Computed values

Task: estimate the r²SCAN+rVV10//rev-vdW-DF2 result for the reaction CH3CCCCH2* + O* → CH3CCCCH* + OH* on Mo(110) (remark: the same calculation in rev-vdW-DF2 missed its lab check).
Answer: activation barrier from the separately adsorbed reactants 1.20 eV

Q: What does optB88-vdW//rev-vdW-DF2 give for the Langmuir–Hinshelwood reaction of Ta(NH2)F5* with H* yielding Ta(NH2)F4* and HF* on N-terminated epsilon-TaN(10-11) (remark: the same calculation in rev-vdW-DF2 missed its lab check; a bond is so stretched that an adsorbate may be little more than its pieces; freeing the products takes more than this barrier; the barrier may be far too high, as the path may not begin at the reactant's lowest pose; the path may not begin at the reactant's pose; only an estimate, as no saddle converged; a reactant or product has no intact minimum)?
A: The activation barrier from the separately adsorbed reactants is 1.53 eV.

Task: estimate the r²SCAN+rVV10//rev-vdW-DF2 result for the reaction WCl5* + SiI3* → WCl4* + SiClI3* on Si-terminated tetragonal WSi2(112) (remark: the same calculation in rev-vdW-DF2 missed its lab check; a much lower path may exist; a reactant or product has no intact minimum; further bonds break past the saddle).
Answer: activation barrier from the separately adsorbed reactants 1.42 eV

Q: What does optB88-vdW//rev-vdW-DF2 give for Si2H6(a) + Cl(a) → SiH3SiH2(a) + HCl(a) on NbSi2(10-12) (Si-terminated) (remark: the same calculation in rev-vdW-DF2 missed its lab check)?
A: The activation barrier from the separately adsorbed reactants is 1.24 eV.

Task: estimate the optB88-vdW//rev-vdW-DF2 result for CH3C* + O* -> CH2C* + OH* on Ni (111) (remark: the same calculation in rev-vdW-DF2 missed its lab check).
Answer: activation barrier from the separately adsorbed reactants 1.36 eV

Task: estimate the RPBE//rev-vdW-DF2 result for hydrogen abstraction from H2O2* by acac*, yielding OOH* and Hacac*, on Ir(111) (Hacac: acetylacetone (enol), acac: acetylacetonate) (remark: a lower minimum lies just before the saddle; the top lies below the separated reactants or products).
Answer: activation barrier from the separately adsorbed reactants 0.10 eV

Task: estimate the rev-vdW-DF2 result for CH2CHCH* + O* -> CH2CHC* + OH* on Ru (0001) (remark: this method missed its lab check).
Answer: activation barrier from the separately adsorbed reactants 1.42 eV

Q: What does r²SCAN+rVV10//rev-vdW-DF2 give for the reaction Rh(Cp)* + O* → Rh(cyclo[CCHCHCHCH])* + OH* on Rh(111) (remark: the same calculation in rev-vdW-DF2 missed its lab check; the slab's lower magnetic state isn't used)?
A: The activation barrier from the separately adsorbed reactants is 1.63 eV.

Task: estimate the rev-vdW-DF2 result for the reaction H2* + Br* → HBr* + H* on Si-terminated TiSi(210) (axes b < c < a) (remark: this method missed its lab check).
Answer: activation barrier from the separately adsorbed reactants 1.53 eV

Task: estimate the optB88-vdW//rev-vdW-DF2 result for the reaction TiI2* + H* → TiI* + HI* on Al-terminated γ-TiAl(110) (remark: the same calculation in rev-vdW-DF2 missed its lab check; only an estimate, as no saddle converged).
Answer: activation barrier from the separately adsorbed reactants 2.37 eV

Q: What does optB88-vdW//rev-vdW-DF2 give for the reaction CHCHCCHO* + O* → CHCHCCO* + OH* on Cu(111) (remark: the same calculation in rev-vdW-DF2 missed its lab check)?
A: The activation barrier from the separately adsorbed reactants is 1.45 eV.

Task: estimate the RPBE//rev-vdW-DF2 result for the reaction NiCl2* + SiI3* → NiCl* + SiClI3* on the Ni/Si-terminated NiSi(111) surface (remark: further bonds break past the saddle; the top lies below the separated reactants or products).
Answer: activation barrier from the separately adsorbed reactants 0.44 eV

Q: What does rev-vdW-DF2 give for the reaction ScCl3* + Al* → ScCl2* + AlCl* on Al/Sc-terminated Al3Sc(111) precovered with 16.4 Al per nm² (lateral cell area: 1.16 nm²) (remark: this method missed its lab check on clean surfaces' barriers; the surface itself rearranges; the layer rearranges into a lower form than its reference; an adsorbed state may be short-lived)?
A: The activation barrier from the separately adsorbed reactants is 0.70 eV.

Q: What does rev-vdW-DF2 give for the surface reaction H2O(ads) + Cl(ads) → HCl(ads) + OH(ads) on Al/Ni-terminated NiAl(110) (remark: this method missed its lab check; a lower minimum lies just before the saddle)?
A: The activation barrier from the separately adsorbed reactants is 0.80 eV.

Q: What does r²SCAN+rVV10//rev-vdW-DF2 give for the step NH3* + Cl* → NH2* + HCl* on the Ni-terminated δ-Ni2Si(100) surface (axis setting b < a < c) (remark: the same calculation in rev-vdW-DF2 missed its lab check)?
A: The activation barrier from the separately adsorbed reactants is 1.43 eV.

Q: What does rev-vdW-DF2 give for the surface reaction TiF2(ads) + H(ads) → TiF(ads) + HF(ads) on Si/Ti-terminated Ti5Si3(0001) (remark: this method missed its lab check; the program warned about an electronic state)?
A: The activation barrier from the separately adsorbed reactants is 3.16 eV.

Task: estimate the r²SCAN+rVV10//rev-vdW-DF2 result for the reaction TiI4* + Si* → TiI3* + SiI* on Si-terminated C54-TiSi2(111) (remark: the same calculation in rev-vdW-DF2 missed its lab check; the surface itself rearranges).
Answer: activation barrier from the separately adsorbed reactants 0.19 eV

Task: estimate the optB88-vdW//rev-vdW-DF2 result for the reaction Co(iPr-amd)* + H* → Co* + HiPr-amd* on Si-terminated CoSi2(111) (HiPr-amd: N,N'-diisopropylacetamidine, iPr-amd: N,N'-diisopropylacetamidinate) (remark: the same calculation in rev-vdW-DF2 missed its lab check; the saddle is only one stage's, and another may be higher; DFT didn't follow the whole path).
Answer: activation barrier from the separately adsorbed reactants 1.03 eV

Q: What does optB88-vdW//rev-vdW-DF2 give for the reaction RuCl2(CO)3* + AlCl3* → RuCl(CO)3* + AlCl4* on the Al-terminated RuAl(100) surface (remark: the same calculation in rev-vdW-DF2 missed its lab check; only an estimate, as no saddle converged)?
A: The activation barrier from the separately adsorbed reactants is 0.22 eV.

Q: What does optB88-vdW//rev-vdW-DF2 give for the reaction Al(C2H5)3* + CoCl2* → Al(C2H5)3Cl* + CoCl* on Al/Co-terminated CoAl(110) (remark: the same calculation in rev-vdW-DF2 missed its lab check; only an estimate, as no saddle converged; the top lies below the separated reactants or products)?
A: The activation barrier from the separately adsorbed reactants is -0.01 eV.

Q: What does RPBE//rev-vdW-DF2 give for the bimolecular surface step from Al(N(CH3)2)3* + TiBr4* to Al(N(CH3)2)3Br* + TiBr3* on Al3Ti(110) terminated by Al atoms (remark: the program warned about an electronic state)?
A: The activation barrier from the separately adsorbed reactants is 1.17 eV.

Task: estimate the RPBE//rev-vdW-DF2 result for the surface reaction Al(C2H5)3I_ads + Cu_ads → Al(C2H5)2I_ads + Cu(C2H5)_ads on Al-terminated θ-CuAl2(001) (remark: the surface itself rearranges; the saddle is only one stage's, and another may be higher; DFT didn't follow the whole path; further bonds break past the saddle).
Answer: activation barrier from the separately adsorbed reactants 0.63 eV

Q: What does r²SCAN+rVV10//rev-vdW-DF2 give for MoI4(a) + H(a) → MoI3(a) + HI(a) on Mo3Si(110) (Si-terminated) (remark: the same calculation in rev-vdW-DF2 missed its lab check; the barrier may be too low, as DFT didn't follow the whole path)?
A: The activation barrier from the separately adsorbed reactants is 1.67 eV.

Task: estimate the RPBE//rev-vdW-DF2 result for the reaction MoCp(NH)* + H* → Mo(NH)* + CpH* on Mo/N-terminated β-Mo2N(001) (remark: the saddle is only one stage's, and another may be higher; the barrier may be too low, as DFT didn't follow the whole path; DFT didn't follow the whole path; the saddle is mainly another motion than the bond's breaking).
Answer: activation barrier from the separately adsorbed reactants 2.71 eV